Computed values

When La3Pd7B2 in R-3m, #166 is calculated with DFT (r2SCAN), the absorption of a small sphere in water (400 to 700 nm) is 15 μm²/μm³ and the absorption of a small sphere in water (700 to 1350 nm) is 5.3 μm²/μm³.
When Y2Ni3AgSi4 in P-4m2, #115 is calculated with DFT (r2SCAN), the absorption of a small sphere in water (400 to 700 nm) is 18 μm²/μm³ and the absorption of a small sphere in water (700 to 1350 nm) is 7.5 μm²/μm³.